crystal; system; theory; remark; result
substitutional S impurity at a lattice site 4.4 Å beneath the (111) surface of Ir; -; BEEF-vdW on rescaled rev-vdW-DF2 geometries; the same calculation in rev-vdW-DF2 missed its lab check on pure metals; S_Ir defect formation energy with chemical potentials from gas-phase H2S minus H2 for S and the elemental solid for Ir 2.49 eV
TiO2 in its rutile form; (111)-oriented film, pseudomorphic on IrO2, C2/m symmetry, axes of the ideal rutile cell with a ≤ b; r2SCAN+rVV10; "this method missed its lab check; functionals disagree on whether it's polar; its symmetry isn't settled; r2SCAN+rVV10 missed a lab check of how strain shifts anatase's soft mode; undoped rutile TiO2 comes out much too soft"; "soft-mode frequency along the a axis 53 1/cm; ω_soft (E ∥ b) 53 1/cm; polar soft-mode frequency ω_SM along c 53 1/cm; fraction of the a-axis ionic permittivity due to the soft mode 0.12; proportion of the ionic dielectric response along b arising from the soft phonon 0.12; relative weight of the soft mode in the phonon part of the permittivity (E ∥ c) 0.76"
Ru (0001), bare; "reaction RuO4 → RuO4* (between the inhibitors) at a full inhibitor layer of butanal (bound by butanal → C4H7O* + ½ H2; 3.8 per nm²), 10 Pa gas pressure, 1.57 nm² cell"; transition-state theory on r2SCAN+rVV10; "not checked against measurements; from a constrained structure, not a true saddle; the adsorbed precursor is ionized, so this holds only at about one per cell; the inhibitors move aside, over an unknown barrier; the top may be a constrained point on the way into the layer; with estimated vibrations"; "log10 of the frequency factor for reaction of the adsorbed molecule in s⁻¹ at 250 °C 12.1; common logarithm of the forward reaction rate coefficient (per second, from the adsorbed state) at 250 °C 6.8"
methylated a-SiO2 (SiOCH model) with 2.8 Si-CH3 and 1.4 OH per nm²; reaction aniline → NHPh* + H* (by N-H scission, opening one of the surface's Si-O bonds), 10 Pa gas pressure, 1.45 nm² cell; transition-state theory on r2SCAN+rVV10; "this method missed its lab check on sticking probabilities; one patch of a glass that a learned potential made; the slab may have a lower form"; "E_a(from adsorbed state, 250 °C) in the Arrhenius rate law 1.41 eV; log10 of the frequency factor for reaction of the adsorbed molecule in s⁻¹ at 250 °C 12.2; common logarithm of the forward reaction rate coefficient (per second, from the adsorbed state) at 250 °C -1.5; log10 of the rate constant of the reverse reaction in s⁻¹ at 250 °C 2.3; log10 of the gross forward rate per site in s⁻¹ at 250 °C, not corrected for the reverse reaction -6.8"
gaseous Sn(O)H⁻; anion of: hydridooxotin; ωB97M-V//ωB97X-D3(BJ); -; multiplicity of the electronic ground state 1
interstitially incorporated Hf in amorphous TiN; relaxation started from the biggest holes in the network, averaged over sites; PBEsol on r2SCAN geometries; "the same calculation in r2SCAN missed its lab check; a learned potential made the glass; the glass settled further at some sites; single hops understate the barrier to diffusion"; "minimum migration energy for one hop 1.86 eV; formation energy of the saddle-point configuration of the lowest-barrier hop, with μ_Hf = E(bulk Hf) 0.63 eV"
ligand-exchange intermediate for Ga(CH3)3(g) + AlH3(g) → GaH(CH3)2(g) + AlH2(CH3)(g); singlet, both breaking and forming bonds present; PW6B95-D3(BJ)//ωB97X-D3(BJ); not checked against measurements; enthalpy minus the summed enthalpies of the isolated reactants, all at 298 K -103.8 kJ mol⁻¹
the reaction CH3F* → CH3* + F* on Al-terminated γ-TiAl(110); -; rev-vdW-DF2; not checked against measurements; ΔE_r (each adsorbed species calculated separately) -1.72 eV
interstitially incorporated Ir in amorphous Ta40W35Si25; relaxation started from the biggest holes in the network, averaged over sites; PBEsol on r2SCAN geometries; "the same calculation in r2SCAN missed its lab check; a learned potential made the glass; other atoms move most in some hops; the glass settled further at some sites; single hops understate the barrier to diffusion"; "minimum migration energy for one hop 1.26 eV; formation energy of the saddle-point configuration of the lowest-barrier hop, with μ_Ir = E(bulk Ir) 0.88 eV"
the reaction CH3CNHCH2* → CH3CNCH2* + H* on Ni-terminated δ-Ni2Si(100) (axes b < a < c); -; rev-vdW-DF2; -; "length of the breaking N-H bond in the transition state 1.39 Å; ν‡ (magnitude of the imaginary frequency, fixed slab) 1274 1/cm; net atomic Bader charges summed over the adsorbate in the transition state -0.21 e; ZPVE correction to the forward barrier height -0.22 eV"
reaction SiH2(SiH3)-SiH3 + F⁻ (Si-Si cleavage, aqueous, Si cluster model); 1 further explicit water, etchant at 1 mol/L, associative path; r2SCAN-D4/SMD//B3LYP-D4; "this method missed its lab check; with so few waters the separated reactants lie too high, so the etchant seems too reactive"; "free energy of the H-transfer transition state TS4 relative to the isolated reactants at 25 °C 49.4 kJ mol⁻¹; ΔG_PC relative to isolated reactants (T = 25 °C) -49.7 kJ mol⁻¹"
dissociation of adsorbed COH into adsorbed OH and adsorbed C on the Si-terminated (112) surface of tetragonal MoSi2; -; harmonic transition-state theory on optB88-vdW//rev-vdW-DF2; the same calculation in rev-vdW-DF2 missed its lab check on barriers; "log10 k_fwd (s⁻¹) at 200 °C 2.2; log10 k_fwd (s⁻¹) at 300 °C 4.0; log10 k_fwd (s⁻¹) at 400 °C 5.3"
monoclinic zirconium dioxide; carbon–hydrogen defect pair (C(O)–H(i)), charge 0, spin 1/2, on the O site with 3 Zr at a mean 2.09 Å, about C1 symmetry, nucleus: Zr with 6 O at 2.10 to 2.24 Å, 1 C at 2.21 Å and 1 H at 2.25 Å, 2.21 Å from the atom with the most spin; r2SCAN on HSE06 geometries; "this charge is never the stable one; the isotropic part is numerically unsure by about 3 MHz; the isotropic part lacks core polarization; in a test radical the isotropic part was over 25% off the all-electron value"; isotropic ⁹¹Zr HFCC -17.7 MHz
polar orthorhombic (Pca21) Hf0.5Zr0.5O2 with Dy on 12.5% of the cation sites and compensating vacancies on 3.12% of the O sites; zero external stress, random alloy modelled by one Hf14Zr14Dy4O62 SQS; LDA; -; "ε_r^S (static, mean) 24.8; static dielectric tensor component ε_11 at fixed strain, with 1 along the long axis a 20.9; static dielectric constant along b at fixed strain 24.9; static dielectric constant along the polar c axis at fixed strain 28.6"
amorphous mixed oxide of indium, gallium and zinc in the atomic proportions 1:1:4; O atom (neighbours Ga at 1.86 Å (which has 4 O), Ga at 1.91 Å (4 O), Zn at 2.06 Å (4 O)), quenched, defect-free, sample ID 3; r2SCAN; "not checked against measurements; a learned potential made the glass"; O 1s binding energy shift without final-state effects, relative to the O average in the defect-free film 0.19 eV
reaction of surface-bound NH3 with one chlorine adatom that leaves NH2 and HCl adsorbed on the Mo/N-terminated (001) face of beta-phase Mo2N; -; harmonic transition-state theory on r2SCAN+rVV10//rev-vdW-DF2; "the same calculation in rev-vdW-DF2 missed its lab check on barriers; the program warned about an electronic state"; "log10 of the forward rate constant in s⁻¹ at 200 °C, per site at unit coverages -5.8; log10 of the forward rate constant in s⁻¹ at 300 °C, per site at unit coverages -2.7; log10 of the forward rate constant in s⁻¹ at 400 °C, per site at unit coverages -0.6"
gas-phase GaF homolysis to Ga and F; -; B2GP-PLYP-D3(BJ)//ωB97X-D3(BJ); not checked against measurements; D_0 5.98 eV
polar orthorhombic (Pca21) Hf0.5Zr0.5O2 with Ba on 9.38% of the cation sites and compensating vacancies on 4.69% of the O sites; cell and ions relaxed to zero stress, single Zr15Hf14Ba3O61 SQS cell, single-domain state, 1 along the long axis, 3 along P measured from the fluorite phase; PBEsol; "not checked against measurements; a more distorted form of the stress-free polar phase is lower"; "stress-form piezoelectric constant (e33) -2.19 C/m2; stress-form piezoelectric constant (e31) 0.09 C/m2; stress-form piezoelectric constant (e32) -2.93 C/m2; stress-form piezoelectric constant (e15) -0.14 C/m2; stress-form piezoelectric constant (e24) 0.40 C/m2"
a free-standing (010) film of 10 cation layers cut from β (C2/m) Ga2O3; indexed on a 12.2 × 3.0 × 5.8 Å cell, with 3 × (O replaced by 2 F) on each face per 69 Å² cell; PBEsol on r2SCAN+rVV10 geometries; not checked against measurements; "surface energy γ (mean of both faces, relative to the crystal and free HF and H2O at 0 K) 0.24 J m⁻²; energy relative to the bulk β (C2/m) phase and free HF and H2O at 0 K 51.1 meV per cation; surface reaction energy for HF on the bare film, per O swapped for 2 F with H2O eliminated (negative if downhill) -1.618 eV; magnitude of the vacuum potential step across the slab 0.00 eV"
Sc-doped wurtzite GaN with Sc on 4.17% of cation sites; fully relaxed, single Ga46Sc2N48 SQS, single domain; PBEsol; not checked against measurements; "elastic stiffness constant C11 332 GPa; elastic stiffness constant C12 129 GPa; elastic stiffness constant C13 98 GPa; elastic stiffness constant C33 359 GPa; elastic stiffness constant C44 88 GPa"
SiH4 on Si/Rh(111) at an Si precoverage of 9.9 atoms/nm²; slab area 1.01 × 10⁻¹⁴ cm² per cell; rev-vdW-DF2; -; "net adsorbate charge (Bader partitioning of the electron density) -0.03 e; change in surface work function after adsorption -0.06 eV; top harmonic vibrational frequency of the adsorbed species 2169 1/cm"
low-density a-InGaZnO4 model with ρ = 5.24 g·cm⁻³; O atom (bonded to 1 In, 1 Ga and 1 Zn at 1.83 to 2.05 Å), quenched, defect-free, sample ID 3; HSE06 on r2SCAN geometries; "such values missed their lab check; a learned potential made the glass"; C_Q(¹⁷O) 5.10 MHz
polar orthorhombic (Pca21) ZrO2 with Ca on 3.12% of the cation sites and compensating vacancies on 1.56% of the O sites; (111) film at -1% biaxial strain, one quasi-random Zr31CaO63 cell, uniform polarization reversal with the polar and spacer layers swapping roles; r2SCAN+rVV10; -; "mean distance moved by the anions relative to the cations 0.550 Å; path-averaged Z* per anion -1.98 e"
Mo (110), bare; triisobutylaluminium adsorbed, 1.54 nm² of surface per supercell; optB88-vdW//r2SCAN+rVV10; not checked against measurements; molecular adsorption energy (negative if bound) -2.58 eV